DFT results

r²SCAN run on Sn2NiLa2 (C2/m), Sn-119 Moessbauer spectrometry finished: ⟨δ⟩ relative to CaSnO3 or SnO2 = 1.85 mm/s
r²SCAN run on Sn3Ta13 (Amm2), Sn-119 Moessbauer spectrometry finished: ⟨δ⟩ relative to CaSnO3 or SnO2 = 1.48 mm/s
r²SCAN run on Sn8Sr (I4/mmm), Sn-119 Moessbauer spectrometry finished: ⟨δ⟩ relative to CaSnO3 or SnO2 = 2.78 mm/s
r²SCAN run on Sn5Co2 (C2/c), Sn-119 Moessbauer spectrometry finished: ⟨δ⟩ relative to CaSnO3 or SnO2 = 2.13 mm/s
r²SCAN run on Sn6Fe6Ho (Immm), Sn-119 Moessbauer spectrometry finished: ⟨δ⟩ relative to CaSnO3 or SnO2 = 1.77 mm/s
r²SCAN run on Sn3Nb12Ge (Pmmm), Sn-119 Moessbauer spectrometry finished: ⟨δ⟩ relative to CaSnO3 or SnO2 = 1.40 mm/s
r²SCAN+rVV10 run on Sn3Br5Cl (Cmmm), Sn-119 Moessbauer spectrometry finished: ⟨δ⟩ relative to CaSnO3 or SnO2 = 4.21 mm/s
r²SCAN+rVV10 run on Sn4Te3Se (P2/c), Sn-119 Moessbauer spectrometry finished: ⟨δ⟩ relative to CaSnO3 or SnO2 = 3.52 mm/s
r²SCAN run on Sn2Au3Y2 (R-3m), Sn-119 Moessbauer spectrometry finished: ⟨δ⟩ relative to CaSnO3 or SnO2 = 1.77 mm/s
r²SCAN run on Sn4Pd2Y3 (C2/m), Sn-119 Moessbauer spectrometry finished: ⟨δ⟩ relative to CaSnO3 or SnO2 = 1.84 mm/s
r²SCAN run on La2ScRhPd2Sn3 (Amm2), 119Sn Mössbauer spectrum finished: ⟨δ⟩ relative to CaSnO3 or SnO2 = 1.75 mm/s
r²SCAN run on ScMn6Sn4Ge2 (P6/mmm), 119Sn Mössbauer spectrum finished: ⟨δ⟩ relative to CaSnO3 or SnO2 = 1.94 mm/s
r²SCAN run on Sn9Mg2O13 (C2/m), Sn-119 Moessbauer spectrometry finished: ⟨δ⟩ relative to CaSnO3 or SnO2 = 1.92 mm/s
r²SCAN run on Sn4Cu2Ca3 (C2/m), Sn-119 Moessbauer spectrometry finished: ⟨δ⟩ relative to CaSnO3 or SnO2 = 2.00 mm/s
r²SCAN run on Sn3AuCu4La2 (P-4m2), Sn-119 Moessbauer spectrometry finished: ⟨δ⟩ relative to CaSnO3 or SnO2 = 1.75 mm/s
r²SCAN run on Sn3NiY (I4mm), Sn-119 Moessbauer spectrometry finished: ⟨δ⟩ relative to CaSnO3 or SnO2 = 2.14 mm/s
r²SCAN run on Sn4Fe2Sc3 (C2/m), Sn-119 Moessbauer spectrometry finished: ⟨δ⟩ relative to CaSnO3 or SnO2 = 1.87 mm/s
r²SCAN+rVV10 run on Sn4AgSe8 (R-3m), Sn-119 Moessbauer spectrometry finished: ⟨δ⟩ relative to CaSnO3 or SnO2 = 1.76 mm/s
r²SCAN run on SnPt2La6 (Immm), Sn-119 Moessbauer spectrometry finished: ⟨δ⟩ relative to CaSnO3 or SnO2 = 1.93 mm/s
r²SCAN run on In7Sn3 (C2/m), 119Sn Mössbauer spectrum finished: ⟨δ⟩ relative to CaSnO3 or SnO2 = 2.52 mm/s
r²SCAN run on Pu4Sn3O4 (I4/mmm), 119Sn Mössbauer spectrum finished: ⟨δ⟩ relative to CaSnO3 or SnO2 = 2.21 mm/s
r²SCAN run on Sn4GaNi3Y2 (P-4m2), Sn-119 Moessbauer spectrometry finished: ⟨δ⟩ relative to CaSnO3 or SnO2 = 1.60 mm/s
r²SCAN run on Sn6Ag3Li17 (P31m), Sn-119 Moessbauer spectrometry finished: ⟨δ⟩ relative to CaSnO3 or SnO2 = 1.85 mm/s
r²SCAN run on Sn3AuRh4La2 (P-4m2), Sn-119 Moessbauer spectrometry finished: ⟨δ⟩ relative to CaSnO3 or SnO2 = 1.72 mm/s